Computed values

an O vacancy with added S near the interface of amorphous HfO2 on amorphous In2O3, 2.4 Å into the amorphous In2O3 from interface 1
functional: HSE06
remark: one site in one model; the passivant doesn't stay bonded at the defect; this method missed its lab check
isotropic S-33 hyperfine coupling of the atom with the most spin (charge state +5): 21.4 MHz